Cr2UO6 (P-31m), temperature: 300, mass of: U, mass: 48.0 / Boltzmann equation in the hybrid HSE06, with U's mass set to 48 (remark: without scattering by spins) / average κL at 300 K (HSE06 BTE, one element's mass modified) 32.33 W m-1 K-1 / κL along the highest-κL direction with one element's mass modified (BTE, HSE06, 300 K) 32.59 W m-1 K-1 / HSE06 Boltzmann-transport lattice thermal conductivity κl along the poorest-conducting direction at 300 K after mass substitution on one element 31.81 W m-1 K-1 / ratio of maximum to minimum directional lattice thermal conductivity at 300 K from the Boltzmann transport equation with HSE06 and a modified atomic mass for one element 1.02 / average κL without isotope scattering at 300 K (HSE06 BTE, one element's mass modified) 32.61 W m-1 K-1 / lattice thermal conductivity along the a axis at 300 K from the Boltzmann transport equation using HSE06, with the mass of one element altered 32.59 W m-1 K-1
ordered Mg0.25Zn0.75O (Pmn21), temperature: 300 / Boltzmann equation in r2SCAN / mean phonon thermal conductivity at 300 K calculated with the r2SCAN functional 27.56 W m-1 K-1 / minimum principal component of κph(300 K) from the BTE at the r²SCAN level 26.12 W m-1 K-1 / max/min LTC anisotropy at 300 K (DFT-r2SCAN + BTE) 1.16 / mean relative spectral width of the phonon modes at 300 K from Boltzmann transport theory at the r²SCAN level 1.02 % / Wigner coherence term as a fraction of the total lattice thermal conductivity at 300 K (r2SCAN, Boltzmann transport) 1.00 %
CuHg2AlS4 (I-42m) / r2SCAN / shear modulus G 21 GPa / tensile modulus 59 GPa
Ta3SiN2 (P63/mmc) / r2SCAN, from the Fermi surface / mean plasma energy ħω_p 4.64 eV
Hf3ZnN (Pm-3m) / r2SCAN+rVV10 / bulk modulus K 168 GPa
Ti3Ta2C4 (C2/m), spin-orbit: if heavy / Ziman's formula (on r2SCAN's electron-phonon coupling, with PBEsol's spin-orbit correction) / temperature coefficient of the phonon-limited resistivity at 300 K (r2SCAN, with any spin-orbit correction) 0.465 % per K
SrCuAs (P63/mmc) / HSE06 / enthalpy of formation -0.94 eV per atom
K2NaInF6 (Fm-3m) / r2SCAN / volume per atom 15.6 Å3/atom
SrZnO2 (Pnma) / HSE06 / magnetic moment per atom 0.00 μB/atom
Zn2SnO4 (Pnma) / HSE06 / magnetic moment per atom 0.00 μB/atom
MgInGaO4 (P4122) / HSE06, on the structure from r2SCAN / optical dielectric constant ε∞ calculated with HSE06 3.58
AlI2Cl5 (Pmn21), (021) surface plane / r2SCAN+rVV10 / E_surf 0.09 J m⁻²